First-principles data

(11-20) Cr1 F6 Mg1 surface in P312, 7.2 Å film | PET-OMat-S (machine-learned potential) | surface energy γ 0.8 J m-2
(110) Fe1 Pt4 Zn1 surface in P4/mmm, 3.9 Å film | DFT-PBEsol | surface energy γ 2.3 J m-2
(10-10) Al1 Co2 Si2 surface in P-3m1, 10.1 Å film | DFT (LDA) (remark: doubtful: it includes the strain energy of another functional's geometry) | surface energy γ 2.7 J m-2
(001) Al1 Mo4 S8 surface in I-4m2, 14.5 Å film | DFT-HSE06 (remark: doubtful: it includes the strain energy of another functional's geometry) | surface energy γ 0.4 J m-2
(001) Co2 Ge1 Sn1 surface in P21/c, 5.4 Å film | PET-OMat-S (machine-learned potential) | surface energy γ 1.2 J m-2
BaGa2Ge2 in P-3m1, (10-11) surface, 13.4 Å film | BLYP (remark: doubtful: it includes the strain energy of another functional's geometry) | surface energy γ 0.2 J m-2
(10-10) Ge1 Ni1 surface in P6/mmm, 10.0 Å film | DFT (LDA) (remark: doubtful: it includes the strain energy of another functional's geometry) | surface energy γ 1.7 J m-2
(100) Ga2 Ir1 La1 Pd1 surface in P4/nmm, 6.4 Å film | DFT-HSE06 (remark: doubtful: it includes the strain energy of another functional's geometry) | surface energy γ 1.2 J m-2
(110) Ir4 Pd1 Sc5 surface in P4/mmm, 4.5 Å film | BEEF-vdW (remark: doubtful: it includes the strain energy of another functional's geometry) | surface energy γ 1.6 J m-2
Sn2Se3 in R-3c, (10-11) surface, 8.7 Å film | DFT-r2SCAN (remark: doubtful: it includes the strain energy of another functional's geometry) | surface energy γ 0.3 J m-2
(100) Mo2 Ta5 surface in I4/mmm, 8.1 Å film | DFT-PBEsol | surface energy γ 3.2 J m-2
(100) Pt8 Ti1 surface in I4/mmm, 16.6 Å film | DFT-r2SCAN | surface energy γ 2.3 J m-2